Simulation summary

[a calculation of effective masses (r²SCAN on HSE06's structure, without spin-orbit coupling)] potassium silver palladium chloride (K2AgPdCl5) in P4/mmm: greater of the two carriers' density-of-states masses in r2SCAN = 1.23 mₑ
[a calculation of effective masses (r²SCAN on HSE06+D3's structure, without spin-orbit coupling)] PdIBr in P2_1/c: greater of the two carriers' density-of-states masses in r2SCAN = 4.92 mₑ